First-principles data

compound & space group & system & theory & remark & result \\
\hline
4H-silicon carbide & - & Mg$_{Si}$-O$_{C}$ complex, 4H polytype, charge -1, spin 1/2, on the hexagonal site of C and the quasi-cubic site of Si, about Cs symmetry, nucleus: Si with 4 C at 1.89 to 1.90 Å, 2.7 Å from the atom with the most spin & DD-PBE0 on HSE06 geometries & - & net spin on the atom (in its Voronoi cell) 0.059 electrons \\
diamond cubic Si & Fd-3m & Be on Si's site, charge -1, spin 1/2, about Cs symmetry, nucleus: Si with 4 Si at 2.36 to 2.37 Å, 3.91 Å from the atom with the most spin, mean of 2 alike & HSE06 & probably depends on the cell's size & net spin on the atom (in its Voronoi cell) 0.028 electrons; net s spin on the atom (in its PAW sphere) 0.001 electrons; net p spin on the atom (in its PAW sphere) 0.013 electrons; net d spin on the atom (in its PAW sphere) 0.001 electrons \\
rutile stannic oxide & P4$_2$/mnm & point defect Ni$_{Sn}$, charge -2, spin 1, about D2h symmetry, nucleus: Ni with 6 O at 2.08 to 2.09 Å, part of the defect and with the most spin & PBEsol on HSE06 geometries & not a gapped ground state in this method & net spin on the atom (in its Voronoi cell) 1.688 electrons \\
BN & F-43m & vanadium (V, which isn't a vacancy) on B's site, charge +1, spin 1/2, about D2d symmetry, nucleus: V with 4 N at 1.79 Å, part of the defect and with the most spin & HSE06 & - & net spin on the atom (in its Voronoi cell) 0.943 electrons; net s spin on the atom (in its PAW sphere) 0.008 electrons; net p spin on the atom (in its PAW sphere) 0.001 electrons; net d spin on the atom (in its PAW sphere) 0.952 electrons \\
monoclinic hafnia & P2$_1$/c & Sc$_{Hf}$-Zr$_{Hf}$ complex, charge +1, spin 1, about C1 symmetry, nucleus: Sc with 7 O at 2.11 to 2.21 Å, part of the defect, 2.16 Å from the atom with the most spin & r²SCAN on HSE06 geometries & - & net spin on the atom (in its Voronoi cell) -0.018 electrons \\
gallium(III) phosphide & - & Mg$_{Ga}$-Zn$_{Ga}$ complex, charge -1, spin 1/2, about Cs symmetry, nucleus: P with 4 Ga at 2.36 to 2.37 Å, 7.54 Å from the atom with the most spin & DD-PBE0 on HSE06 geometries & probably depends on the cell's size & net spin on the atom (in its Voronoi cell) 0.030 electrons \\
cubic yttria & - & N$_{O}$-V$_{Y}$ complex, charge 0, spin 1, on the Y site with 6 O at a mean 2.28 Å, about C1 symmetry, nucleus: Y with 5 O at 2.18 to 2.31 Å and 1 N at 2.75 Å, 2.75 Å from the atom with the most spin & r²SCAN on HSE06 geometries & - & net spin on the atom (in its Voronoi cell) 0.019 electrons \\
zincblende Si$_{0.5}$Ge$_{0.5}$ & - & P$_{Ge}$-O$_{i}$ complex, an ordered alloy, charge 0, spin 1/2, about Cs symmetry, nucleus: Ge with 4 Si at 2.40 to 2.41 Å, 7.86 Å from the atom with the most spin, mean of 4 alike & PBEsol on HSE06 geometries & this charge is never the stable one; probably depends on the cell's size; sensitive to the k-mesh & net spin on the atom (in its Voronoi cell) 0.008 electrons \\
hexagonal La2O3 & P-3m1 & Zr on La's site, charge 0, spin 1/2, about Cs symmetry, nucleus: O with 1 Zr at 2.15 Å and 3 La at 2.32 to 2.37 Å, 2.15 Å from the atom with the most spin & r²SCAN on HSE06 geometries & this charge is never the stable one & net spin on the atom (in its Voronoi cell) 0.068 electrons \\
hafnon (hafnium orthosilicate) & - & Al$_{Si}$-Ti$_{Hf}$ complex, charge 0, spin 1/2, about Cs symmetry, nucleus: Si with 4 O at 1.63 Å, 3.19 Å from the atom with the most spin & DD-PBE0 on HSE06 geometries & - & net spin on the atom (in its Voronoi cell) -0.001 electrons \\
indium(III) phosphide & - & P$_{In}$-P$_{In}$ complex, charge +1, spin 1/2, about C1 symmetry, nucleus: P with 1 P at 2.23 Å and 3 In at 2.59 to 2.64 Å, 4.1 Å from the atom with the most spin & DD-PBE0 on HSE06 geometries & this charge is never the stable one & net spin on the atom (in its Voronoi cell) 0.072 electrons \\
alpha-aluminum oxide & - & point defect Re$_{Al}$, charge +2, spin 1, about C1 symmetry, nucleus: Re with 6 O at 1.88 to 2.00 Å, part of the defect and with the most spin & DD-PBE0 on HSE06 geometries & - & net spin on the atom (in its Voronoi cell) 1.483 electrons \\